r2SCAN predicts that MgZn4Se3Te2 (space group R3m) (+1% biaxial strain in the (0001) plane) has a volume of 26.2 Å³/atom.
LDA gives hexagonal Sb2Te (space group P-3m1) a volume of 30.2 Å³/atom.
vdW-DF3-opt1 predicts that trigonal PdAg2F6 (space group P-31m, No. 162) has a volume of 14.0 Å³/atom.
LC-ωPBE predicts that trigonal SrV2PdSe8 (space group P-3, No. 147) has a volume of 24.1 Å³/atom.
r2SCAN predicts that orthorhombic InAl2GaP3As (space group Amm2, No. 38) has a volume of 22.3 Å³/atom.
PBEsol gives cubic WAgNi4 (space group F-43m, No. 216) a volume of 12.0 Å³/atom.
PBEsol gives HfSi5C6 (space group R3) (-3% biaxial strain in the (0001) plane) a volume of 10.7 Å³/atom.
PBEsol predicts that orthorhombic Fe4PtNi (space group Cmmm, No. 65) has a volume of 11.9 Å³/atom.
TM predicts that orthorhombic RuC2 (space group Immm, No. 71) has a volume of 9.1 Å³/atom.
PBEsol gives TiRu2Ge (space group P4/mmm) a volume of 13.6 Å³/atom.
PBEsol predicts that BaSrCu2Zn2 (space group P-3m1) has a volume of 23.9 Å³/atom.
SevenNet-0 (machine-learned potential) gives monoclinic WGaS4 (space group C2/m, No. 12) a volume of 20.2 Å³/atom.